Simulation summary

Compound & Space group & System & Theory & Distance from the B atom to its nearest neighbour, Te (charge -1) [Å] & Displacement of the B atom from the lattice site (charge -1) [Å] & Distance from the B atom to its nearest neighbour, Sb (charge -2) [Å] & Displacement of the B atom from the lattice site (charge -2) [Å] & Distance from the B atom to its nearest neighbour, Sb (charge -3) [Å] & Displacement of the B atom from the lattice site (charge -3) [Å] \\
\hline
rhombohedral Sb2Te3 & R-3m & B on Te's site, on the 6c site with 3 Sb neighbours at a mean 3.00 Å & DD-RSH-CAM & 2.25 & 0.44 & 2.26 & 0.64 & 2.21 & 0.59 \\